Computed values

InGaNSb (R3m) | r2SCAN (remark: doubtful) | ⟨vF⟩ 10.72 10⁵ m/s
hafnium trialuminide (Pm-3m), on the lattice of HfRh3 | PBE (remark: doubtful) | ⟨vF⟩ 7.930 10⁵ m/s
Bi2GaTl (P4/mmm), on the lattice of TlInBi2 | SCAN (remark: doubtful) | ⟨vF⟩ 6.503 10⁵ m/s
AlCuTa2 (Pmmm) | PBE (remark: doubtful) | ⟨vF⟩ 3.763 10⁵ m/s
B2 WMo (Pm-3m) | WC (remark: doubtful) | ⟨vF⟩ 5.981 10⁵ m/s
HfN (P63/mmc), +2.4% uniaxial strain along [0001] | revPBE (remark: doubtful) | ⟨vF⟩ 4.967 10⁵ m/s
InAg (R-3m), +3% biaxial strain in the (0001) plane | PBEsol (remark: doubtful) | ⟨vF⟩ 11.36 10⁵ m/s | strain energy per atom 10.53 meV atom⁻¹
Al2CuAg (R3m), +2% biaxial strain in the (11-20) plane, other dimensions held | PBE (remark: doubtful) | ⟨vF⟩ 8.095 10⁵ m/s
BiCuAgPd (P3m1), on the lattice of PdAgCuIn | RPBE (remark: doubtful) | ⟨vF⟩ 8.373 10⁵ m/s
nickel trialuminide (R-3m), +1.5% biaxial strain in the (0001) plane, other dimensions held | PBEsol (remark: doubtful) | ⟨vF⟩ 6.495 10⁵ m/s
Al2Ni (P-3m1), +1.5% biaxial strain in the (0001) plane | AM05 (remark: doubtful) | ⟨vF⟩ 5.774 10⁵ m/s
MoWN2 (Pmm2), -2% uniaxial strain along [100] | revTPSS | ⟨vF⟩ 5.428 10⁵ m/s
Eu2STe (P4/mmm) | r2SCAN | ⟨vF⟩ 1.345 10⁵ m/s | maximum site-projected spin moment 6.549 μB
BiAuSe2 (P3m1), on the lattice of AuBiS2 | PBE+D3(BJ) (remark: doubtful) | ⟨vF⟩ 3.450 10⁵ m/s
rock-salt silver monofluoride (Fm-3m), +1% biaxial strain in the (110) plane | PBEsol | ⟨vF⟩ 2.186 10⁵ m/s | strain energy per atom -0.242 meV atom⁻¹ | mean in-plane stress σ∥ (positive = tensile) -0.232 GPa
AlAgAu (R3m), on the lattice of AuAgIn | TPSS (remark: doubtful) | ⟨vF⟩ 9.221 10⁵ m/s